Crystal	Symmetry	Case	Functional	Static dielectric constant
CaPbF6	Fm-3m	P = 2 GPa	DFT-r2SCAN	5.3